First-principles data

According to TASK, a normal near-interfacial Si-Si bond (N added) in SiO₂-on-Si(001) model 2 (1.9 Å into the Si from interface 1) (remark: one site in one model; shallow levels aren't counted; the defect moves or rebonds away from this site; its rebonding leaves an atom further out short of a bond) has a preferred charge state for a Fermi level at the Si valence-band edge of 1 e and a thermodynamically stable charge state for E_F at the Si CBM of -1 e.